DFT results

| compound | space group | system | theory | remark | result |
|---|---|---|---|---|---|
| low-density non-crystalline InGaZnO<sub>4</sub> (mass density 4.75 g/cm³) | - | O atom (bonded to 1 In, 1 Ga and 1 Zn; 3.77 Å from the defect) at an O vacancy holding two H (charge 0; as two H on metals; the missing O was bonded to 1 In and 3 Zn; nearest metals Zn at 1.8 Å, In at 1.9 Å, Zn at 2.0 Å, Zn at 3.2 Å and Zn at 3.2 Å) | HSE06 on r²SCAN geometries | such values missed their lab check; a learned potential made the glass; includes a lasting rearrangement of the glass | quadrupole coupling C_Q of ¹⁷O 3.94 MHz |
| missing O atom with 2 H atoms added, near the boundary of amorphous La<sub>2</sub>O<sub>3</sub> on amorphous SiO<sub>2</sub> | - | distance from interface 1 into the amorphous SiO<sub>2</sub>: 1.6 Å | DFT (r2SCAN) | one site in one model; the defect moves or rebonds away from this site; the passivant doesn't stay bonded at the defect; binding against interstitial H probably comes from the glass's unlike sites, not an attraction; an unsure charge correction; its depth differs with its charge; not checked against measurements | binding energy (positive if bound) relative to 2 separate atoms of interstitial H 3.5 Å into the amorphous SiO2 (Fermi level at mid-gap of amorphous La2O3) 1.46 eV |
| the reaction Si2Cl6* → SiCl2SiCl3* + Cl* on Si-terminated NbSi2(10-12) precovered with 3.3 N(CH3)2 per nm² | - | 1.53 nm² cell | optB88-vdW//rev-vdW-DF2 | the same calculation in rev-vdW-DF2 missed its lab check on clean surfaces' barriers; an adsorbed state may be short-lived; the layer rearranges into a higher form than its reference, and a lower one may exist; the search may have missed a lower arrangement of the layer; getting through the layer probably has a higher barrier | activation barrier from the adsorbed reactant 0.10 eV |
| bixbyite In<sub>2</sub>O<sub>3</sub> | Ia-3, No. 206 | Ag<sub>In</sub> defect, In site, CN = 6 (O), d<sub>avg</sub> = 2.19 Å, M = 1 μB (q = +1), 0 μB (q = 0), metastable at q = +1 | hybrid DFT (HSE06) | - | mass-weighted displacement ΔQ between the charge states (+1/0) 1.99 amu^½ Å; largest displacement of an atom between the charge states (+1/0) 0.20 Å |